formula & symmetry & system & functional & result \\
\hline
CrMnSe2 & #12 & - & DFT-r2SCAN & density ρ 5.56 g/cm³; E_hull (compound itself excluded from the hull) 56 meV per atom; cohesive energy of the solid 3.73 eV atom⁻¹ \\
ZrHfB4 & #191 & spin-orbit: if heavy & Ziman's formula (on r²SCAN's electron-phonon coupling, with PBEsol's spin-orbit correction) & phonon-limited TCR at room temperature (r2SCAN, including any SOC correction) 0.511 % per K \\